Computed values

Q: What does optB88-vdW//rev-vdW-DF2 give for the elementary step SiHN(CH₃)₂* → SiN(CH₃)₂* + H* over the silicon-terminated (021) facet of C49-phase TiSi₂ (axis convention a < c < b) (remark: the same calculation in rev-vdW-DF2 missed its lab check)?
A: The activation barrier from the adsorbed reactant is 0.45 eV.

Task: estimate the r2SCAN on r2SCAN+rVV10 geometries result for an N atom (bonded to 2 H and C, and to Ru of the surface) of intact adsorbed tBuNH2 on clean RuAl(110) (adsorbed at a surface density of 1.00 × 10¹⁴ per cm²).
Answer: Bader charge of N (ground state) -1.13 e, Bader charge of N (with the core hole, counting its charge) -1.24 e and adsorbate's gain of Bader electrons with the core hole (which overstates the charge transfer) 0.43

Q: What does r2SCAN+rVV10 give for NiCp2 adsorbed on Ru(0001), with a quarter layer of O in hcp hollows (2×2) (molecular adsorption, coverage 0.99 nm⁻²) (remark: partly dissociated, with a bond stretched by over 18%)?
A: The deformation energy of the surface is 0.14 eV, the deformation energy of the adsorbate is 2.80 eV, the interaction energy of the deformed adsorbate and surface is -4.46 eV and the nonlocal dispersion term of the adsorption energy is -1.01 eV.

Q: What does LDA on r2SCAN+rVV10 geometries give for a cubic ZrO₂ (111) slab model (space group P4̄3m, 5 cation layers, no substrate) (2 H₂O(ads) per side per cell, cell area 45 Å²) (remark: the same calculation in r2SCAN+rVV10 missed its lab check; the film left that phase as it relaxed, and what it became depends on the search; the bare film was held to its symmetry)?
A: The energy change from the bare film (per H2O taken up, negative if favorable) is -1.567 eV.

Q: What does HSE06 give for Li substituting for Zn adjacent to Si substituting for Ga in IGZO (InGaZnO₄) (space group #10) (Ga and Zn arranged in rows, defect charge +1, total spin 1/2, approximate point group C1)?
A: The net spin on all the Ga atoms is -0.01 electrons, the net spin on all the In atoms is 0.00 electrons, the net spin on all the Li atoms is -0.01 electrons, the net spin on all the O atoms is 1.02 electrons, the net spin on all the Si atoms is 0.00 electrons and the net spin on all the Zn atoms is 0.00 electrons.

Q: What does CCSD(T)//PBE0-D3(BJ) give for the gas-phase reaction SnCl3(OSiH3) → SnCl2(OSiH3) + Cl?
A: The bond dissociation enthalpy at 298 K is 351.4 kJ/mol.

Q: What does ωB97X-D3(BJ) give for gaseous RhHCl2⁻ (doublet, anion of: dichlorohydridorhodium)?
A: The Hirshfeld charge on the Rh atom is 0.04 e, the Hirshfeld charge on the H atom is -0.09 e, the Hirshfeld charge on each Cl atom is -0.47 e, the Hirshfeld spin population on the Rh atom is 0.91, the Hirshfeld spin population on the H atom is -0.02 and the Hirshfeld spin population on each Cl atom is 0.06.

Task: estimate the r2SCAN result for an O atom (bonded to 3 Ga; 2.73 Å from the defect) at an O vacancy holding two H (charge 0; as two H on metals; the missing O was bonded to 1 Ga and 3 Zn; nearest metals Zn at 2.0 Å, Zn at 2.1 Å, Ga at 2.6 Å, Zn at 2.8 Å and Zn at 3.3 Å) in amorphous oxide with a metal composition of In:Ga:Zn = 1:3:6 (remark: such values missed their lab check; a learned potential made the glass).
Answer: quadrupole coupling C_Q of ¹⁷O 5.05 MHz and field-gradient asymmetry η 0.68

Task: estimate the PBEsol ΔSCF on r2SCAN+rVV10 geometries result for a surface Hf atom (bonded to 7 O; 2.6 Å below the adsorbate-free surface's top heavy atom) beside intact adsorbed Zr(NMe2)4 on amorphous HfO2 with 6.7 OH per nm² (coverage 0.84 per nm²) (remark: its lab check passed, but had no case like this; one small patch, and a learned potential made the glass; its calibration, in a metal, may not carry over; at best metastable, as a reacted form is lower; a bond of the surface opens; less sure for a transition metal in a compound).
Answer: core-level Hf 4f7/2 binding energy (from the vacuum level of the adsorbate-free surface, calibrated to one measured line) 20.69 eV

Task: estimate the HSE06-D3(BJ)//r2SCAN+rVV10 result for the reaction SiMe3(NMe2) → SiMe3* + NMe2* (opening one of the surface's Si-O bonds; SiMe3(NMe2) = (dimethylamino)trimethylsilane) on fluorine-functionalized amorphous SiO₂ at a coverage of 4.1 F/nm² (supercell area of 1.45 nm²) (remark: not checked against measurements; one patch of a glass that a learned potential made; the slab has a lower form).
Answer: reaction energy (from the separated reactants to the adsorbed products, with the surface annealed) -1.28 eV

Task: estimate the LAK ΔSCF on r2SCAN geometries result for an O atom (neighbours In at 2.06 Å (which has 6 O), In at 2.06 Å (6 O), In at 2.10 Å (6 O)) in amorphous In2O3 (defect-free, quenched sample 3) (remark: not checked against measurements; a learned potential made the glass).
Answer: core-level O 1s binding-energy shift (relative to its element's mean in the defect-free film) -0.56 eV

Task: estimate the PBEsol on rescaled r2SCAN geometries result for a freestanding 1.75-nm-thick (110)-oriented thin film of gold (Au) (space group #225) (12-atomic-layer-thick film) (remark: this method missed its lab check on elements' work functions).
Answer: work function 5.11 eV

Q: What does r2SCAN+rVV10 give for cobalt atom replacing selenium in a free-standing 2H-MoSe₂ monolayer (remark: such values missed their lab check)?
A: The transition level above valence band (+1/0) is 0.31 eV, the transition level below conduction band (+1/0) is 1.26 eV, the transition level relative to the vacuum level (+1/0) is -5.27 eV, the transition level above valence band (0/-1) is 1.43 eV, the transition level below conduction band (0/-1) is 0.14 eV and the transition level relative to the vacuum level (0/-1) is -4.15 eV.

Task: estimate the r2SCAN with semicore states result for an In atom (bonded to 6 O at 2.11 to 2.38 Å) in amorphous indium-gallium oxide (1:2 In:Ga) (quenched structure 2, no defects) (remark: such values missed their lab check, which had only other elements; a learned potential made the glass; the sign means little, as η is near 1).
Answer: quadrupole coupling C_Q of ¹¹⁵In 177 MHz

Q: What does PBEsol give for interstitial H at the metastable form of the coincidence interface of Al-terminated θ-CuAl2(001) with Ta-terminated WC-type TaN(0001) (area per solute 1.08 nm², supercell with 3:15 surface cells, rotation angle 15°, in-plane strains in TaN of 0.1% and -3.7%) (remark: the same calculation in r2SCAN missed its lab check; an idealized interface, with no sites tried inside the TaN; the clean interface may be only metastable; the fracture surfaces are metastable; the conductor would break within itself first)?
A: The Rice-Wang change in the work of separation per solute atom (negative if embrittling) (solute on the CuAl2 fracture surface) is -0.09 eV.

Q: What does DD-PBE0 give for interstitial H in amorphous In-Zn oxide (In:Zn = 5:1) (174-atom sample no. 7, Fermi level at the conduction band minimum, against ½H2) (remark: a learned potential made the glass; not checked against measurements)?
A: The formation energy at the most stable site (charge +1) is -1.32 eV, the formation energy at the most stable site (charge -1, counting only the hydride at -1) is 0.70 eV and the formation energy at the most stable site (charge -1, as a hydroxyl beside two trapped electrons) is 0.51 eV.

Task: estimate the scalar-relativistic LDA result for the Kr + Ag system (two neutral atoms in free space) (collision: head-on, energy: CM frame, electronic state: lowest found) (remark: not checked against measurements).
Answer: distance of closest approach (at 1 eV) 2.167 Å, distance of closest approach (at 3 eV) 1.946 Å, distance of closest approach (at 10 eV) 1.679 Å, distance of closest approach (at 30 eV) 1.423 Å, distance of closest approach (at 100 eV) 1.142 Å and distance of closest approach (at 300 eV) 0.908 Å

Q: What does scalar-relativistic Hartree-Fock give for the Ti + Bi system (two neutral atoms in free space) (state: lowest found, energy reference: free atoms) (remark: not checked against measurements)?
A: The interaction energy (0.7 Å apart) is 791.9 eV, the interaction energy (0.8 Å apart) is 483.9 eV, the interaction energy (0.9 Å apart) is 310.6 eV and the interaction energy (1 Å apart) is 207.1 eV.

Q: What does HSE06 on r2SCAN geometries give for an O atom (bonded to 1 Ga and 3 Zn at 1.87 to 2.06 Å) (the higher in coupling of 2 such) in amorphous Ga-Zn oxide (Ga:Zn = 1:5) (defect-free, quenched sample 1) (remark: such values missed their lab check; a learned potential made the glass)?
A: The quadrupole coupling C_Q of ¹⁷O is 2.21 MHz.

Q: What does TASK on r2SCAN geometries give for monoclinic β-Ga₂O₃ (C2/m) with 2.5% of the Ga atoms replaced by Ti (9.5×10²⁰ cm⁻³) (charge-neutral periodic doping, site bonded to 6 oxygen atoms, cell fixed to the undoped r2SCAN lattice, no spin-orbit interaction) (remark: not checked against measurements)?
A: The magnetic moment per dopant is 0.99 μB, the magnetic moment on Ti is 0.93 μB and the magnetic moment on Ti's neighbors is -0.10 μB.

Q: What does ωB97X-D3(BJ) give for the gas-phase ligand exchange SiH3N(CH3)2 + AlI3 → SiH3I + Al(N(CH3)2)I2?
A: The reaction entropy at 298 K and 1 bar is -9.0 J/(mol K) and the zero-point contribution to the reaction enthalpy is -0.2 kJ/mol.

Task: estimate the ωB97X-D3(BJ) result for gas-phase ligand exchange between Ta(CH₃)₃Cl₂ and Si₂H₆ to form TaH(CH₃)₃Cl and SiH₃SiH₂Cl.
Answer: Ta-H distance (new bond in the first product) 1.75 Å, Ta-H Mayer bond order (new bond in the first product) 0.96, Hirshfeld charge on the Ta in the first product 0.65 e, Si-Cl distance (new bond in the second product) 2.06 Å, Si-Cl Mayer bond order (new bond in the second product) 1.11 and Hirshfeld charge on the Si at the reaction site in the second product 0.25 e

Q: What does transition-state theory on optB88-vdW//r2SCAN+rVV10 give for isopropoxodimethylaluminium adsorbed on a full inhibitor layer of acetylacetone (enol) (bound by Hacac + OH* → C5H7O2* + H2O; 3.6 per nm²), less one molecule per cell, on a-Al₂O₃ with a surface OH coverage of 7.2 per nm² (supercell area of 1.11 nm²) (remark: not checked against measurements; a better pose may have been missed; one patch of a glass that a learned potential made; the slab has a lower form; with estimated vibrations)?
A: The Arrhenius activation energy of molecular desorption (250 °C) is 1.28 eV, the log10 of the rate constant of molecular desorption in s⁻¹ (150 °C) is 5.3, the log10 of the rate constant of molecular desorption in s⁻¹ (250 °C) is 8.3 and the log10 of the rate constant of molecular desorption in s⁻¹ (350 °C) is 10.2.

Q: What does rev-vdW-DF2 give for CH₃CHCH_ads → CH₃CHC_ads + H_ads on aluminum-terminated Al₃Ti(110) (remark: not checked against measurements)?
A: The reaction energy (each species adsorbed separately) is 0.06 eV.